Calculated properties

| compound | space group | functional | calculated bandgap energy [eV] |
|---|---|---|---|
| CsCuF4 | Cmc21 | HSE06 | 4.05 |
| Zn6Ba5TlLi5K6GeF36 | Cm, no. 8 | G0W0 with spin-orbit coupling | 6.93 |
| Na5SbO5 | C2/c, no. 15 | HSE06 | 3.40 |
| KNbO2 | P63/mmc | r²SCANh | 1.88 |
| Pb4Ca2SrS7 | C2/m, no. 12 | DD-RSH-CAM with spin-orbit coupling | 2.13 |
| SrLaZnSbO6 | P-1 | r2SCAN | 3.25 |
| CdP2O6N2H6 | P21 | r²SCAN+D4 | 4.95 |
| BiAgCuY5 | Fmmm, no. 69 | PBEsol | 0.00 |
| TiCu2BaS4 | P21/c, no. 14 | HSE06 | 2.43 |
| tetraarsenic trisulfide (As4S3) | R3m, no. 160 | an optimally tuned hybrid with spin-orbit coupling | 3.10 |
| GaScO3 | P63cm, no. 185 | HSE06 | 4.99 |
| Bi4PbSi5O18 | Pm, no. 6 | G0W0 with spin-orbit coupling | 4.15 |
| Zn7Ta33 | P21/m, no. 11 | r2SCAN | 0.00 |
| Pd2Y3 | R-3, no. 148 | r2SCAN | 0.00 |
| WSi2N4 | R3m | DD-r²SCANH with spin-orbit coupling | 2.85 |
| Nb8CsSi2Te8 | P4/m, no. 83 | r²SCAN+rVV10 | 0.00 |
| HgBi2O4 | P21/c, no. 14 | HSE06 | 2.88 |
| Ga4Pt3Cs | P4/mmm, no. 123 | r²SCAN+rVV10 | 0.00 |
| NaGeNbO5 | P21/c | HSE06 | 4.88 |
| olivine-type calcium thiosilicate | - | HSE06 | 4.26 |
| Bi4Si3S12 | I-43d, no. 220 | HSE06 | 2.49 |
| MoGa2 | Fddd | HSE06 | 0.00 |
| GeSiTe | Cmcm | HSE06 | 0.17 |
| alpha-sodium ferrite | R-3m, no. 166 | PBE0 | 3.53 |